Simulation summary

crystal & case & functional & remark & lattice constant a (taken from the isolated layer and kept fixed) [Å] & electrostatic potential step Δφ across the slab (vacuum above minus below) [mV] & vertical 2D polarization (up is positive) [pC/m] \\
\hline
AbA–BcB–CaC–BcB–CaC–BcB-stacked 6-layer MoS$_2$ slab & site letters run upward through the stack, cations lowercase and anions uppercase & DFT-LDA & not checked against measurements & 3.120 & -83.3 & -0.738 \\
a 5-layer stack of MoSe2 in AbA CaC AbA BcB CaC stacking & sites lettered from the bottom, anions in capitals & DFT-LDA & not checked against measurements & 3.244 & -137.1 & -1.214 \\